First-principles data

HfZrGe2O8 (space group Cm)
functional: DFT-r2SCAN
density: 5.947 g/cm³
mean distance to the nearest neighbour: 1.861 Å
lattice constant a: 12.47 Å
lattice constant b: 3.838 Å
lattice constant c: 6.633 Å
β of the conventional cell: 107.3 °

Mo2RuCoSi2 (space group Pmmm), +2.4% biaxial strain in the (001) plane
functional: DFT-PBE
lattice constant a: 3.934 Å
lattice constant b: 4.219 Å
lattice constant c: 5.719 Å
density: 7.137 g/cm³
mean distance to the nearest neighbour: 2.448 Å
shortest distance from Si to its first shell of neighbours: 2.406 Å

Ni2InSb (space group P21), at 12 GPa
functional: DFT-r2SCAN
density of states within about 0.2 eV of the Fermi level: 0.375 states/eV per atom

RbAu5 (space group P6/mmm), on the lattice of KAu5
functional: DFT-PBEsol
mean distance to the nearest neighbour: 2.855 Å
mean distance from the Rb site to its 18 nearest neighbours: 3.500 Å

CsRbFe4As4 (space group Cmmm), -1.2% biaxial strain in the (100) plane
functional: DFT-PBE
volume: 21.1 Å³/atom

IrPtGe2 (space group Pmn21), at 3 GPa
functional: DFT (LDA)
density of states within about 0.2 eV of the Fermi level: 0.152 states/eV per atom

Pb2TiSnO6 (space group P4/mmm), at 5 GPa
functional: PET-MAD-S 1.6 (machine-learned potential)
volume: 12.6 Å³/atom

GaAl2N3 (space group P3m1)
functional: DFT-PBE
electron effective mass: 0.27 m_e

LiAsI4 (space group C2/m)
functional: PBEsol+D3
bulk modulus: 22 GPa

Ta3NbN4O4 (space group Cm), +1% biaxial strain in the (001) plane
functional: vdW-DF-C09
hole mass (harmonic mean over directions): 1.796 m_e
energy relative to the unstrained cell: 3.899 meV/atom
mean in-plane stress, positive in tension: 4.596 GPa

Ga5AlP6 (space group P3m1)
functional: DFT-PBE
hole mass (harmonic mean over directions): 0.267 m_e

CaCdZn2O4 (space group Amm2), +1.5% biaxial strain in the (010) plane
functional: DFT-HSE06
calculated band gap: 2.29 eV

Co2NiSi6 (space group I4/mmm), +2.4% biaxial strain in the (001) plane, other dimensions held
functional: DFT-PBE
mean distance to the nearest neighbour: 2.351 Å
shortest distance from Ni to its first shell of neighbours: 2.383 Å
longest distance from Ni to its first shell of neighbours: 2.383 Å

PtSeTe (space group P3m1), +2% uniaxial strain along [1-100], other dimensions held
functional: r2SCAN+D3(BJ)
mean distance to the nearest neighbour: 2.609 Å
shortest distance from Se to its first shell of neighbours: 2.589 Å
longest distance from Se to its first shell of neighbours: 2.610 Å

KLaZr2O6 (space group I-42m), -3.6% biaxial strain in the (001) plane
functional: DFT-r2SCAN
hole mass (harmonic mean over directions): 1.335 m_e
energy relative to the unstrained cell: 35.84 meV/atom
mean in-plane stress, positive in tension: -11.66 GPa

SrZrPt2Bi2 (space group R3m), +1.5% biaxial strain in the (0001) plane
functional: RPBE
density of states within about 0.2 eV of the Fermi level: 0.093 states/eV per atom